Crystal & Space group & System & Method & Remark & Electron effective mass [m_0] \\
\hline
Sr₃BaSeTe₃ & Amm2 & - & r²SCAN & doubtful & 0.38 \\
MnAg₂SiSe₄ & I4̄ & with the lattice vectors of Na₂MnSiSe₄ & r²SCAN & - & 0.17 \\